Computed values

Calculations on AlPS₄ (P1̄) with r2SCAN+rVV10 shifted to the HSE06 gap yield a refractive index in the long-wavelength limit of 2.28, a high-frequency relative permittivity of 5.22, a refractive index at 589 nm of 2.38, a long-wavelength birefringence of 0.299, a Δn(589 nm) of 0.349 and an Abbe coefficient of 19.
With r2SCAN+rVV10 shifted to the HSE06 gap, we obtain for InLaTe₂ (R3m) a refractive index in the long-wavelength limit of 3.13, a high-frequency relative permittivity of 9.78, a refractive index at 589 nm of 4.00, a long-wavelength birefringence of 0.243, a Δn(589 nm) of 0.616 and a direct absorption onset at α = 1 μm⁻¹ of 1.86 eV.